As on Ga's site in zinc-blende GaAs (F-43m) (net spin 0 μB at charge +2 and 1 μB at charge +1) was studied in HISS (remark: this method missed its lab check), where its double donor level (+2/+1) above E_v equals 0.68 eV and its double donor level (+2/+1) below E_c equals 1.03 eV.

Within r²SCAN, oxygen interstitial (O_i) in amorphous In2O3 (site where the 0 charge state forms a peroxide anion, each O coordinated to two In, at 2.13 and 2.21 Å for one O and 2.18 and 2.28 Å for the other) (remark: a learned potential made the glass; not checked against measurements, and a related check on crystals missed; one site in one model) is found to have a transition level (0/−2) above E_v of 0.89 eV.

Within HSE06, lead at the carbon position in 4H-silicon carbide (P63mc, No. 186) (2b site, CN = 4 (Si), d_avg = 1.88 Å) (remark: spin-orbit coupling matters here, and is left out; a charge may not be stable; the host's gap may be too narrow) is found to have a triple donor level (+3/+2) above E_v of 0.25 eV and a triple donor level (+3/+2) below E_c of 2.89 eV.

Silicon in an interstitial position in cubic diamond (carbon) was studied in DD-RSH-CAM (remark: a lower state may be missing; a charge may not be stable; this method missed its lab check), where its double donor level (+2/+1) above E_v equals 0.01 eV and its double donor level (+2/+1) below E_c equals 5.55 eV.